Simulation summary

Task: estimate the harmonic transition-state theory on RPBE//rev-vdW-DF2 result for removal of the CH2C(CH)CH2 ligand from adsorbed Ru(CH2C(CH)CH2) on Ru(10-11) to form Ru* + CH2C(CH)CH2* (remark: the saddle is mainly another motion than the bond's breaking).
Answer: log10 of the forward rate constant in s⁻¹ (200 °C) 3.4, log10 of the forward rate constant in s⁻¹ (300 °C) 5.1, log10 of the forward rate constant in s⁻¹ (400 °C) 6.3 and log10 of the backward rate constant in s⁻¹ (300 °C, per site at unit coverages) 5.8

Q: What does r²SCAN+rVV10 give for the WOCl4 adsorption complex on Si0.5Ge0.5(100)-(2x1) at an hydrogen coverage of one atom per dimer atom (intact molecule, surface coverage 0.82 nm^-2) (remark: the gap nearly closes, so it's sensitive to the cell and method; one random arrangement of the alloy)?
A: The net Bader charge on the adsorbate is -0.13 e and the vacuum level shift on adsorption is 0.54 eV.

Task: estimate the rev-vdW-DF2//r²SCAN+rVV10 result for the removal of one surface atom as GaF3(g) on rearranged form of bare β-Ga2O3(010), after replacing 2.9 O per nm² by 2 F each (1.37 nm² cell) (remark: not checked against measurements; a rebuilt layer, which a real surface needn't reach; an upper bound).
Answer: removal energy (at the easiest site found, with any ligands taken from the surface) 5.60 eV

Q: What does HSE06 on r²SCAN geometries give for an O atom (bonded to 3 In and 1 Zn; 2.99 Å from the defect) at an O vacancy (charge 0; the missing O was bonded to 3 In; nearest metals In at 1.7 Å, In at 1.8 Å, In at 2.8 Å, In at 3.3 Å and In at 3.7 Å) in amorphous InZnO_x (In/Zn = 2/1) (remark: such values missed their lab check; a learned potential made the glass)?
A: The quadrupole coupling C_Q of ¹⁷O is -1.67 MHz.

Q: What does r²SCAN give for vacancy-mediated migration of aluminum in MoC (P-6m2, no. 187) (substituting for C, as a complex with a vacant C site) (remark: not checked against measurements; an upper bound; activation energies built on it missed their lab check)?
A: The migration barrier (within the (001) plane) is 2.39 eV, the upper bound on the migration barrier (in all three dimensions) is 4.68 eV and the top of the highest hop in which the guest moves (above the lowest guest-vacancy pair) is 0.88 eV.

Q: What does B2GP-PLYP-D3(BJ)//ωB97X-D3(BJ) give for the gas-phase dissociative electron attachment e⁻ + Si(tBu)F3 → Si(tBu)F2 + F⁻ (remark: not checked against measurements)?
A: The thermochemical threshold energy at 0 K is 3.59 eV.

Q: What does ωB97M-V/SMD//B3LYP-D4 with 12 explicit outer waters and a learned potential's vibrations give for the aqueous conversion of [ZnF3(OH)(H2O)]²⁻ (trigonal bipyramidal, singlet) to [ZnF3(OH)]²⁻ (tetrahedral, singlet) (balancing H2O in the liquid state) (remark: not checked against measurements; unsure by about 10 kJ/mol)?
A: The standard Gibbs energy change at 25 °C is 22.0 kJ/mol.

Q: What does transition-state theory on rev-vdW-DF2//r²SCAN+rVV10 give for the reaction Ga(CH3)3(g) → Ga(CH3)2* + CH3* (dissociative adsorption) at two atoms of one trimer (bare As and bare As) on bare (111)B face of GaAs reconstructed with 2×2 periodicity (1.66 nm² supercell) (remark: r2SCAN+rVV10 missed its lab check on barriers)?
A: The log10 of the rate of crossing the barrier in s⁻¹ (from the gas at 1 Torr, per free site, 400 °C) is -6.4, the log10 of the rate of crossing the barrier in s⁻¹ (from the gas at 1 Torr, per free site, 550 °C) is -5.1, the log10 of the rate of crossing the barrier in s⁻¹ (from the gas at 1 Torr, per free site, 700 °C) is -4.2, the log10 of the rate constant of crossing the barrier in s⁻¹ (from the adsorbed state, 400 °C) is 2.7, the log10 of the rate constant of crossing the barrier in s⁻¹ (from the adsorbed state, 550 °C) is 4.4 and the log10 of the rate constant of crossing the barrier in s⁻¹ (from the adsorbed state, 700 °C) is 5.7.

Q: What does PBEsol (partly with r²SCAN force constants) + T-matrix and Boltzmann transport give for an indium dopant on a zirconium site (In(Zr)) in monoclinic ZrO2 (-1 charge state, 1 × 10²⁰ defects per cm³, excluding scattering by free carriers, isotropic average) (remark: the same calculation in r2SCAN missed its lab check on dopants that give free carriers; the defect's scattering is probably a little low; the host's anharmonic force constants fit less well than usual)?
A: The lattice thermal conductivity at 200 K is 15.7 W/(m K), the lattice thermal conductivity at 400 K is 7.55 W/(m K) and the lattice thermal conductivity at 600 K is 5.23 W/(m K).

Task: estimate the ωB97X-D3(BJ) result for an intermediate of the gas-phase protolysis Pt(CH3)3Cp + HCl → Pt(CH3)2CpCl + CH4 (on the singlet surface, old Pt-C bond retained and new H-C bond formed, other reacting bonds absent).
Answer: H-C distance (bond that the reaction forms) 1.17 Å and H-C Mayer bond order (bond that the reaction forms) 0.69

Task: estimate the HSE06 result for interstitial B in As2Se3 (C2/m).
Answer: distance from the B atom to its nearest neighbour, As (charge +3) 2.03 Å, distance from the B atom to its nearest neighbour, Se (charge +1) 2.04 Å and distance from the B atom to its nearest neighbour, Se (charge -3) 2.05 Å

Task: estimate the optB88-vdW//rev-vdW-DF2 result for AlCp adsorbed on Al/Co-terminated CoAl(110) (remark: the same calculation in rev-vdW-DF2 missed its lab check on binding energies).
Answer: harmonic free energy of adsorption at 10 Pa (200 °C) -1.70 eV, harmonic free energy of adsorption at 10 Pa (300 °C) -1.46 eV and harmonic free energy of adsorption at 10 Pa (400 °C) -1.22 eV

Q: What does r²SCAN+rVV10 give for Si(nPr)Cl3 adsorbed on amorphous SiO2 with 4.1 F per nm² (intact molecule, surface coverage 0.69 nm^-2) (remark: not checked against measurements; one small patch, and a learned potential made the glass; the surface is metastable, as it has a lower form)?
A: The adsorption energy (negative if bound) is -0.62 eV.

Task: estimate the PBE0-D3(BJ)//ωB97X-D3(BJ) result for the gas-phase dissociation Ir(MeCp)(CO)2 → Ir(CO)2 + MeCp (remark: not checked against measurements).
Answer: bond dissociation energy at 0 K 4.10 eV

Q: What does LDA give for the antipolar Pbca phase of ZrO2 with Ba substituted on 3.12% of the cation sites and 1.56% of the O sites vacant for charge compensation (in-plane cell vectors of the polar phase's (111) plane scaled by +3% biaxial strain, own orientation of lowest energy, one special quasi-random Zr31BaO63 cell) (remark: not checked against measurements)?
A: The energy relative to the polar Pca21 film is 4.7 meV per formula unit.

Q: What does PBE0-D3(BJ)//ωB97X-D3(BJ) give for dissociative electron capture by gaseous Ta(O)H to give TaH⁻ and atomic oxygen (remark: not checked against measurements; a ground state's spin is unsure)?
A: The thermochemical threshold energy at 0 K is 7.22 eV.